DFT results

Calculations on a metal–ferroelectric–metal stack (P4mm BaTiO3 (001) film, RhAl (001) electrodes with Rh termination, short-circuited) (16 cation planes thick, ending in TiO2 below and BaO above, CsCl-type RhAl strained to fit the film, abrupt single-domain model, polarized toward the top interface) with r2SCAN+rVV10 (remark: not checked against measurements; the electrode is strained by up to 5.7%) yield a mid-film out-of-plane polarization as a fraction of the bulk value of 103 %. With PBEsol ΔSCF on r2SCAN+rVV10 geometries, we obtain for a C atom (in CHF2; bonded to H and 2 F, and to C of the surface) of reacted CF2 (turned into CHF2 (with H from the slab, on C)) on α-cristobalite SiO2(101) with 2.4 OSiMe3 and 2.4 OH per nm² (coverage 0.61 per nm²) (remark: not checked against measurements; one of several forms of this termination; other products may be lower) a C 1s chemical shift referenced to the carbon atom bonded to 2 F in the free CF2 molecule of -3.37 eV.